First-principles data

formula, space group, method, remark, result, experiment
BaCuB2O5, C2, PBE0, "of the electrons alone, at long wavelengths", refraction index 1.70; optical birefringence 0.176, -
alpha-ThC2, C2/c, r2SCAN0, -, E_f -0.40 eV/atom, "formation enthalpy = -117 kJ/mol (α, monoclinic)"
chalcopyrite zinc tin arsenide, I-42d, optB88-vdW, -, compression modulus 54 GPa, -
Cs2PdSe8, I41/acd, PBE0, -, calculated band gap 2.92 eV, -